Simulation summary

Within HSE06, Xe_{i}^{×} in O6PtSrTe (P312, trigonal) (27-atom simulation cell) is found to have a calculated largest gap near EF of 3.371 eV and a calculated energy gap between occupied and unoccupied states of 3.371 eV.
Within r²SCAN, Cl_{O} (site 6 of 7) in La3O7Ta (P-1, triclinic) (1 of 28 replaced) is found to have a calculated largest gap near EF of 3.406 eV and a calculated energy gap between occupied and unoccupied states of 0.727 eV. As measured, undoped La3O7Ta (orthorhombic weberite, Cmcm) has a band gap of 4.6 eV.